First-principles data

Task: estimate the RPBE//rev-vdW-DF2 result for the reaction RhH(PF3)4(g) + 4 O3(g) → Rh(s) + 4 POF3(g) + 1/2 H2(g) + 4 O2(g) (remark: this method missed its lab check, putting depositions too far uphill).
Answer: ΔE$_{rxn}$ (electronic) -14.66 eV, ΔG at 200 °C with each gas at 1 bar -16.83 eV, ΔG at 300 °C with each gas at 1 bar -17.28 eV and ΔG at 400 °C with each gas at 1 bar -17.71 eV

Q: What does r2SCAN+rVV10//rev-vdW-DF2 give for Mo(CH$_2$CHCH$_2$)$_4$(g) + 2 H$_2$(g) → Mo(s) + 6 C$_2$H$_4$(g) (remark: this method missed its lab check, putting depositions too far uphill)?
A: The ΔE$_{rxn}$ (electronic) is 0.85 eV, the ΔG at 200 °C with each gas at 1 bar is -2.07 eV, the ΔG at 300 °C with each gas at 1 bar is -2.68 eV and the ΔG at 400 °C with each gas at 1 bar is -3.27 eV.

Q: What does optB88-vdW//rev-vdW-DF2 give for the reaction RuCp2(g) + chd(g) → Ru(s) + C6H6(g) + 2 CpH(g) (chd: 1,3-cyclohexadiene) (remark: this method missed its lab check, putting depositions too far uphill)?
A: The ΔE$_{rxn}$ (electronic) is -0.26 eV, the ΔG at 200 °C with each gas at 1 bar is -1.17 eV, the ΔG at 300 °C with each gas at 1 bar is -1.35 eV and the ΔG at 400 °C with each gas at 1 bar is -1.52 eV.

Task: estimate the rev-vdW-DF2 result for the reaction TiCpCl3(g) + 12 Al(CH3)2Cl(g) + 5 H2(g) → Al3Ti(s) + 6 Al(CH3)Cl2(g) + 3 AlCl(g) + 23 CH3(g) (remark: this method missed its lab check, putting depositions too far uphill).
Answer: ΔE$_{rxn}$ (electronic) 44.05 eV, ΔG at 200 °C with each gas at 1 bar 33.09 eV, ΔG at 300 °C with each gas at 1 bar 31.11 eV and ΔG at 400 °C with each gas at 1 bar 29.14 eV

Task: estimate the RPBE//rev-vdW-DF2 result for the reaction IrCp(CO)2(g) + 5/8 N2H4(g) → Ir(s) + 3/4 CpH(g) + 5/4 HCN(g) + 2 CO(g) + 7/8 H2(g) (remark: this method missed its lab check, putting depositions too far uphill).
Answer: ΔE$_{rxn}$ (electronic) 2.36 eV, ΔG at 200 °C with each gas at 1 bar -0.30 eV, ΔG at 300 °C with each gas at 1 bar -0.77 eV and ΔG at 400 °C with each gas at 1 bar -1.24 eV

Task: estimate the RPBE//rev-vdW-DF2 result for the reaction NiCp(NO)(g) + 2 SiH3CH3(g) → NiSi2(s) + 1/3 CpH(g) + 2/3 C2H2(g) + HCN(g) + CO(g) + 10/3 H2(g) + 2 CH3(g) (remark: this method missed its lab check, putting depositions too far uphill).
Answer: ΔE$_{rxn}$ (electronic) 4.65 eV, ΔG at 200 °C with each gas at 1 bar 0.61 eV, ΔG at 300 °C with each gas at 1 bar -0.12 eV and ΔG at 400 °C with each gas at 1 bar -0.85 eV

Task: estimate the rev-vdW-DF2 result for the reaction Ni(Me-amd)2(g) + 2 Al(C2H5)3(g) → Ni(s) + 2 Al(Me-amd)(C2H5)2(g) + C2H4(g) + C2H6(g) (Me-amd: N,N'-dimethylacetamidinate) (remark: this method missed its lab check, putting depositions too far uphill).
Answer: ΔE$_{rxn}$ (electronic) -3.91 eV, ΔG at 200 °C with each gas at 1 bar -4.45 eV, ΔG at 300 °C with each gas at 1 bar -4.56 eV and ΔG at 400 °C with each gas at 1 bar -4.67 eV

Q: What does optB88-vdW//rev-vdW-DF2 give for the reaction 11/2 AlH3(N(CH3)3)(g) + TaCl5(g) → Al3Ta(s) + 5/2 AlHCl2(g) + 11/2 N(CH3)3(g) + 7 H2(g) (remark: this method missed its lab check, putting depositions too far uphill)?
A: The ΔE$_{rxn}$ (electronic) is -0.50 eV, the ΔG at 200 °C with each gas at 1 bar is -5.95 eV, the ΔG at 300 °C with each gas at 1 bar is -7.00 eV and the ΔG at 400 °C with each gas at 1 bar is -8.06 eV.